compound; space group; system; functional; remark; result
monoclinic ZrO2; P21/c; Ga on Zr's site next to La on Zr's site, charge -1, spin 1/2, about C1 symmetry, nucleus: O with 1 Ga at 1.93 Å, 1 O at 2.12 Å, 1 Zr at 2.13 Å and 1 La at 2.48 Å, 2.12 Å from the atom with the most spin; r2SCAN on HSE06 geometries; this charge is never the stable one; Voronoi atomic spin population ρ 0.455 electrons
a-InGaO (In:Ga = 2:1); -; "Ga atom (bonded to 4 O; to 5 O without the defect; 2.18 Å from the defect) at an O vacancy (charge 0; the missing O was bonded to 2 In and 1 Ga; nearest metals In at 1.9 Å, In at 2.1 Å, Ga at 2.2 Å, In at 3.6 Å and In at 3.6 Å)"; HSE06 on r2SCAN geometries; "such values missed their lab check; a learned potential made the glass; it may ionize in a larger cell"; ⁷¹Ga QCC (C_Q) 22.1 MHz
InGaZnO₄; P2/m; (Hᵢ–Va_In) defect complex, with its cations ordered, on the In site with 6 O neighbours at a mean 2.19 Å, net spin 1 μB at charge -1 and 0 μB at charge -2; DFT-HSE06; -; "E(1-/2-) - E_VBM 1.27 eV; E_CBM - E(1-/2-) 1.75 eV"
the reaction Hf(N(CH3)2)CpN* → HfCpN* + N(CH3)2* on Hf/N-terminated HfN(100); -; -; RPBE//rev-vdW-DF2; this method puts whole depositions too far uphill; reaction energy E_rxn, non-interacting separate adsorbates 0.56 eV
Ruddlesden-Popper Sr₅Ti₄O₁₃ with 1 Sr replaced by Pb per 2 formula units; -; stress-free, space group P1; HSE06 on r2SCAN+rVV10 geometries; not checked against measurements; calculated band gap 2.59 eV
a-In–Ga–Zn–O with cation ratio In:Ga:Zn = 2:1:2; -; "Zn atom (bonded to 4 O; 2.32 Å from the defect) at an O vacancy (charge 0; the missing O was bonded to 1 In and 3 Zn; nearest metals Zn at 1.5 Å, In at 1.9 Å, Zn at 2.3 Å, Zn at 2.5 Å and Zn at 3.7 Å)"; LAK on r2SCAN geometries; "such values missed their lab check; a learned potential made the glass"; ⁶⁷Zn quadrupole coupling C_Q (eQV_zz/h) -21.7 MHz
N-on-O substitutional defect near the amorphous Al₂O₃/amorphous InGa₃Zn₂O₈ heterointerface; -; 6.3 Å into the amorphous InGa3Zn2O8 from interface 1; HISS; "one site in one model; a metastable level in HSE06; the glass itself may hold the carrier; includes a wider rearrangement of the stack; an unsure charge correction; the same calculation in HSE06 missed its lab check"; ε(+4/+3) − E_VBM, a-InGa₃Zn₂O₈ 3.72 eV
a Si vacancy near the interface of Si2N2O on Si(001); -; 5.0 Å into the Si from interface 2, at a site bonded to 4 Si; DFT-HSE06; "one site in one model; one charge is only metastable; a nearby site is lower; a lower state of another sort isn't counted; the carrier is trapped on other atoms nearby; this method missed its lab check"; "(-1/-2) charge transition level above the Si VBM 1.39 eV; energy from the -1/-2 defect level up to the conduction band minimum of silicon -0.26 eV; ε(-1/-2) − E_VBM, a-Si₂N₂O 3.18 eV; E_c − E(-1/-2), amorphous Si₂N₂O 1.83 eV"
clean Ag(111); -; ordered monolayer of the carboxylic acid C7H5F9O2 (R-COOH → RCOO* + ½ H2, R = 1H,1H,2H,2H-perfluorohexyl), 2.78 molecules per nm², 1 per cell; BEEF-vdW on rev-vdW-DF2 geometries; not checked against measurements; "monolayer formation energy per molecule from the uncoated substrate and the vapor (negative values favorable) -0.55 eV; surface work function prior to functionalisation 4.65 eV"
β-Si₃N₄(0001) slab with 6.0 F atoms and 6.0 NH groups per nm²; -; recoil ejection of H from the surface, kick 50° from the outward normal at a random open azimuth to the H atom, which has 1 H-N bond to the surface and lies 0.45 Å below the highest atom, 1.50 nm² cell at 0 K; DFT-r2SCAN; -; "bond length d_H–N to the substrate before the impulse 1.02 angstrom; q(H) of the kicked atom (Bader partitioning, before recoil) 0.48 e; mean Bader charge on the bonded N neighbors before the kick -1.99 e"
LaF₃(0001) slab; -; ligand transfer F* + Al(C2H5)3 → C2H5* + AlF(C2H5)2, which hands C2H5 to a top La atom (originally bonded to 9 F), 1.33 nm² cell; r2SCAN+rVV10; "this method missed its lab check on barriers; a higher saddle may lie on the way; a lower path may exist"; "activation energy from the adsorbed state 1.58 eV; E_TS relative to the separated reactants -0.12 eV; barrier for the reverse step, starting from the adsorbed products 0.38 eV; overall barrier height with desorption, max(E_j − E_i) for state j after state i 2.54 eV"
clean Ge(100)-p(2×2) with buckled dimers; -; reaction GaMe3 → GaMe2* + Me* (dissociative adsorption), 1.28 nm² cell; RPBE//r2SCAN+rVV10; not checked against measurements; "E_ads before reaction (negative = bound) 0.57 eV; energy of the product relative to the separated reactants -0.98 eV; reaction energy relative to the separated reactants, product at the best site found -0.95 eV"